SrFe$_2$O(PO$_4$)$_2$ (Pnma), neutral O vacancy defect, oxygen chemical potential at its upper limit by r²SCAN+U -> formation energy 2.56 eV
LaGaTe$_2$ (Cmcm), neutral La vacancy defect, lanthanum chemical potential at its upper limit by r²SCAN+rVV10 -> formation energy 4.71 eV